PBEsol on rescaled r2SCAN geometries gives a freestanding 3.94 nm thick membrane with (0001) surface orientation, made of Ti (titanium) (space group P6$_3$/mmc) (conduction along [11-20] at 300 K, 17 atomic planes thick) (remark: not checked against measurements; functionals differ widely on its moments) a ballistic conductance per width of 36.1 G₀/nm, a ballistic conductance per cross-sectional area of 0.718 ×10¹⁵ S/m², a ratio to the bulk's ballistic conductance per area of 1.10, a ratio to the bulk's conductivity (at the same constant relaxation time) of 0.947 and a share of the ballistic conductance in the majority spin channel of 50 %.
r²SCAN gives a defect pair of a Si dopant on an Al site and a Li dopant on an Al site in AlN (aluminum nitride) (in the q = -1 charge state) (remark: such values missed their lab check, which had only other elements) an initial-state Al 2p binding-energy shift from the perfect crystal (one atom 2.6 Å from the defect's centre, the lower in value of 2 sorts there) of -0.57 eV, an initial-state Al 2p binding-energy shift from the perfect crystal (one atom 2.6 Å from the defect's centre, the higher in value of 2 sorts there) of -0.46 eV, an initial-state Al 2p binding-energy shift from the perfect crystal (one atom 2.7 Å from the defect's centre) of -0.47 eV, an initial-state Al 2p binding-energy shift from the perfect crystal (mean over 2 atoms 3.4 Å from the defect's centre) of -0.78 eV, an initial-state Al 2p binding-energy shift from the perfect crystal (mean over 2 atoms 4.0 Å from the defect's centre) of -0.79 eV and an initial-state Al 2p binding-energy shift from the perfect crystal (mean over 2 atoms 4.1 Å from the defect's centre) of -0.84 eV.
harmonic transition-state theory on rev-vdW-DF2 gives the reaction Rh(CH2CHCHCH2)(Cp)* → Rh(Cp)* + CH2CHCHCH2* on Rh(111) precovered with 10.2 O per nm² (in-plane cell area 1.57 nm²) (remark: this method missed its lab check on clean surfaces' barriers; any barrier to entering the layer is left out; DFT didn't follow the whole path; may be too fast, as any rise to the separated fragments isn't counted) a log10 of the reaction probability per collision from the gas (300 °C, if the layer doesn't block it) of -0.3.
HISS predicts that C on O's site with added H near the interface of amorphous Al2O3 on amorphous InGaZn4O7 (6.6 Å into the amorphous InGaZn4O7 from interface 1) (remark: one site in one model; the glass itself may hold the carrier; the passivant doesn't stay bonded at the defect; includes a wider rearrangement of the stack; the same calculation in HSE06 missed its lab check) has a transition level above valence band of amorphous InGaZn4O7 (+3/-1) of 2.94 eV.
RPBE//rev-vdW-DF2 gives the reaction CH3F* → CH3* + F* on Si/Ti-terminated Ti5Si3(0001) (remark: not checked against measurements; the program warned about an electronic state) a reaction energy (each species adsorbed separately) of -3.34 eV.
HSE06 ΔSCF on r2SCAN+rVV10 geometries gives an F atom (bonded to Xe, and to Ti of the surface) of intact adsorbed XeF2 on bare anatase TiO2(101) (coverage 0.86 per nm²) (remark: not checked against measurements; at best metastable, as a reacted form is lower; less sure, as electrons probably drifted into a level that the hole pulls down) a core-level F 1s binding-energy shift (relative to F bonded to Xe in gaseous XeF2) of -0.19 eV.
rev-vdW-DF2 gives the reaction Si3H8* → SiH3SiHSiH3* + H* on Si-terminated tetragonal MoSi2(112) precovered with 3.6 (Cp) per nm² (1.65 nm² cell) (remark: this method missed its lab check on clean surfaces' barriers; the barrier may be too high, as the path starts above the reactants' lowest state; the layer rearranges into a higher form than its reference, and a lower one may exist; the search may have missed a lower arrangement of the layer) an activation barrier from the adsorbed reactant of 1.35 eV and an energy of the transition state relative to the gas-phase reactant of 0.94 eV.
LAK on r2SCAN geometries gives Si-substituted GaSb (F-43m, 1.56% Si occupancy on the Ga site, 2.7×10²⁰ cm⁻³) (periodically repeated neutral impurity, at the pure host's r2SCAN+rVV10 lattice constants, SOC not included) (remark: the same calculation in HSE06 missed its lab check; the sampled k-points may miss some valleys) a rise of the absorption edge (undoped host with as many electrons in jellium) of 0.384 eV, an optical effective mass (undoped host with as many electrons in jellium) of 0.162 m_e and a unscreened plasma energy (undoped host with as many electrons in jellium) of 1.53 eV.
r²SCAN predicts that an O atom (bonded to 3 In and 1 Zn; to 3 In without the defect; 3.91 Å from the defect) at an O vacancy holding one H (charge +1; as H on metal; the missing O was bonded to 2 In and 2 Zn; nearest metals Zn at 1.5 Å, In at 2.2 Å, In at 2.3 Å, Zn at 2.3 Å and Zn at 3.4 Å) in a-InGaZnO (In:Ga:Zn = 3:1:1) (remark: such values missed their lab check; a learned potential made the glass; the sign means little, as η is near 1) has a quadrupole coupling C_Q of ¹⁷O of 1.99 MHz and a field-gradient asymmetry η of 0.99.
r2SCAN+rVV10 predicts that the reaction B-N-H* + Ti(NMe2)4 → B-N-Ti(NMe2)3* + HNMe2 (next cycle's ligand exchange; following N-H* + BCl3 → N-BCl2* + HCl and then N-BCl2* + NH3 → N-BCl(NH2)* + HCl and then N-BCl(NH2)* + NH3 → N-B(NH2)2* + HCl; the grafted B is bonded to one NH of the surface) on NH$_2$/NH-terminated β-Si$_3$N$_4$(0001) (6.0 and 6.0 nm⁻², respectively) (in-plane supercell area of 1.50 nm²) has a change in the cell's outward dipole (after the step, with any gaseous product gone, from the surface before the step) of 0.00 e Å.
HISS predicts that near-interfacial O_i defect in an a-HfO$_2$/a-InGaZnO$_4$ stack (located 0.7 Å inside the amorphous InGaZnO$_4$ layer from interface 1, coordinated by 1 In + 1 O at charge +1 and by 1 Ga + 1 In + 1 Zn at charge -2) (remark: one site in one model; the same calculation in HSE06 missed its lab check) has a transition level above valence band of amorphous InGaZnO4 (+1/0) of 2.00 eV.
rev-vdW-DF2 gives the band of the O-C stretch of CH3 bonded to O (mixed with the Hf-O stretch of O bonded to C and Hf; the highest in wavenumber of 3 such; one mode per cell) at the reacting site before the step O-Hf(OMe)3* → O-HfH(OMe)2* + H2C=O (earlier: Hf(OMe)4 monomer binds at O-H and loses OMe as MeOH) on alpha-cristobalite SiO$_2$ (101) surface carrying 4.9 × 10¹⁴ single silanols/cm² (in-plane cell area of 1.6 nm²) (remark: not checked against measurements) an infrared intensity (per cell, field normal to the surface) of 150 km/mol.